ScZn3 (space group P63/mmc)
functional: r2SCAN
lightness (L*): 82
CIE a*: 0.00
CIELAB b* (+ yellow, − blue): 6
colour coordinate C* (CIELAB): 6

Hf3Ru3Ge2Si (space group P-62m)
functional: r2SCAN
interband ε_2 at 0.5 eV: 14
interband ε_2 at 0.75 eV: 22
interband ε_2 at 1 eV: 16
interband ε_2 at 1.25 eV: 17
interband ε_2 at 1.5 eV: 15
interband ε_2 at 2 eV: 22

HfMnZn11 (space group C2/m)
functional: r2SCAN
average atomic basin volume of hafnium from Bader analysis: 16.7 Å^3
average atomic basin volume of manganese from Bader analysis: 12.7 Å^3
average atomic basin volume of zinc from Bader analysis: 14.6 Å^3

Y2NiAu3Al4 (space group P-4m2)
functional: r2SCAN
volume-normalised absorption cross-section of a small spherical particle in water over 400–700 nm: 24 μm²/μm³
volume-normalised absorption cross-section of a small spherical particle in water over 700–1350 nm: 6.1 μm²/μm³

Pb(N3)Br (space group Pnma)
functional: r2SCAN
distance between nearest nitrogen atoms: 1.15 Å
shortest Pb–N distance: 2.65 Å
shortest Pb–Br distance: 3.01 Å

Sr5Rh19P12 (space group P-62m)
functional: r2SCAN
plasma frequency: 1.44 eV
v_F,rms: 1.37 ×10⁵ m/s
bulk resistivity × electron mean free path: 38.8 ×10⁻¹⁶ Ω m²
smallest intraband plasma frequency: 1.01 eV
maximum Drude plasma frequency: 2.05 eV
resistivity–mean free path product along the best axis: 20.3 ×10⁻¹⁶ Ω m²

Nb13Au3 (space group Pmmm)
functional: r2SCAN
ρ × λ (worst axis): 22.1 ×10⁻¹⁶ Ω m²

ScHfWO6 (space group P4_2nm)
functional: r2SCAN+U
average atomic basin volume of scandium from Bader analysis: 8.4 Å^3
average atomic basin volume of hafnium from Bader analysis: 10.0 Å^3
average atomic basin volume of tungsten from Bader analysis: 9.8 Å^3
average atomic basin volume of oxygen from Bader analysis: 13.3 Å^3

LiCe2In3 (space group P6_3/mmc)
functional: r2SCAN
Bader partial charge averaged over Li sites: 0.84 e
Bader partial charge averaged over Ce sites: 1.07 e
Bader partial charge averaged over In sites: -0.99 e

Mn23C6 (space group Fm-3m)
functional: r2SCAN
partial DOS of Mn 3d states at E_F per eV and Mn atom: 0.42
partial DOS of C 2p states at E_F per eV and C atom: 0.064

LaPtIn4 (space group Cmcm)
functional: r2SCAN
ε_1 at 633 nm: -7.3
imaginary part of the relative permittivity at 633 nm: 23

Rb3Ca2UTe6 (space group C2/m)
functional: r2SCAN+rVV10
effective mass of holes in the a direction: 2.0 m_0
m_h* (∥ b): 7.0 m_0
hole effective mass perpendicular to the ab plane: 14 m_0

Ca2AgZn (space group P2_1/m)
functional: r2SCAN
remark: metallic, and in good metals electrons carry most of the heat
bulk modulus divided by modulus of rigidity: 2.50
v_l: 3.75 km/s
shear sound velocity: 1.92 km/s
average speed of sound: 2.15 km/s
T_D: 214 K
minimal lattice thermal conductivity (k_min): 0.47 W/m-K

Pt3AuSb8 (space group R-3)
functional: r2SCAN
formation energy per atom: -0.40 eV per atom

PtP2S6 (space group R3)
functional: r2SCAN+rVV10
energy separation between the two highest valence bands: 0.01 eV

Y5MgZn4 (space group P4/mmm)
functional: r2SCAN
reflection dip wavelength λ_dip: 400 nm
reflectivity at the bottom of the spectral dip: 47 %

LaGa3SnS7 (space group P21/c)
functional: r2SCAN shifted to the HSE06 gap
static refractive index n(0): 2.47
optical permittivity ε_opt: 6.09
n at 589 nm: 2.63
Δn(λ → ∞): 0.057
Δn at 589 nm: 0.067
constringence: 12

C10H10Cl10Cu3N2 (space group P-1)
functional: r2SCAN+rVV10
shortest N–H distance: 1.03 Å
shortest H–C distance: 1.08 Å
distance between nearest carbon atoms: 1.37 Å
shortest C–Cl distance: 1.71 Å
shortest Cu–Cl distance: 2.24 Å

Y2RhCu3 (space group Fmmm)
functional: r2SCAN
interband ε_2 at 3 eV: 12
interband ε_2 at 5 eV: 5.6

MgBe2Te3 (space group Cc)
functional: r2SCAN+rVV10
m_e* (35° from a*): 0.29 m_0
electron effective mass along b: 0.33 m_0
electron effective mass m_e* at 35° from c: 0.68 m_0

Sr2SiO4 (space group Fddd)
functional: r2SCAN
m_h* (∥ b): 2.1 m_0
effective mass of holes in the a direction: 3.1 m_0
m_h* along c: 3.2 m_0

BaSn2Sb2 (space group R-3m)
functional: r2SCAN+rVV10
volume-normalised absorption cross-section of a small spherical particle in water over 400–700 nm: 7.4 μm²/μm³
volume-normalised absorption cross-section of a small spherical particle in water over 700–1350 nm: 1.7 μm²/μm³

C18H22N2O4 (space group P-1)
functional: r2SCAN+rVV10
effective mass of electrons in the [110] direction: 1.8 m_0
conduction-band effective mass at 3° from [1−10]: 2.7 m_0

LuGaO3 (space group P6_3/mmc)
functional: r2SCAN
energy separation between the two highest valence bands: 0.42 eV

HfTi3Mn8 (space group P3m1)
functional: r2SCAN
magnetic moment: 0.00 μB per atom

Rh2IrSe6 (space group C2/m)
functional: r2SCAN
ρ × λ (worst axis): 120 ×10⁻¹⁶ Ω m²

Ni3Cu (space group Cmmm)
functional: r2SCAN
C11: 344 GPa
C12: 174 GPa
C13: 92.3 GPa
C22: 271 GPa
C23: 168 GPa
C33: 366 GPa

Ni2GaTe3 (space group P-3m1)
functional: r2SCAN+rVV10
mean atomic volume: 21.6 Å³/atom

CsZr2(AsO4)3 (space group R-3c)
functional: r2SCAN
shear modulus: 41.0 GPa
Young's modulus of elasticity: 107 GPa
Poisson's ratio σ: 0.30
ρ: 4.09 g/cm3
bulk modulus of elasticity: 84.1 GPa
universal elastic anisotropy index: 1.4

Zr5Sn4 (space group P6_3/mcm)
functional: r2SCAN
unscreened intraband plasma energy: 2.86 eV
minimum unscreened ħω_p over polarizations: 2.30 eV
first (lowest) plasmon energy: 16.56 eV
solar-weighted absorptance of an optically thick sample: 48 %
light transmittance τ_v of a 10 nm layer: 27 %
hyperbolic window width: 0.00 eV

Ca2Au2InGa3 (space group Cm)
functional: r2SCAN
5d-projected electron count per Au site in the occupied bands: 9.6
gold 5d band centre (filled states only, Fermi level at zero): -5.17 eV
5s-projected electron count per In site in the occupied bands: 1.3
indium 5s band centre (filled states only, Fermi level at zero): -5.78 eV
5p-projected electron count per In site in the occupied bands: 2.4
indium 5p band centre (filled states only, Fermi level at zero): -2.97 eV

SrRuRhB2 (space group I-4m2)
functional: r2SCAN
shear modulus: 52.6 GPa
Young's modulus of elasticity: 133 GPa
Poisson's ratio σ: 0.27
ρ: 6.30 g/cm3
bulk modulus of elasticity: 90.5 GPa
universal elastic anisotropy index: 3.1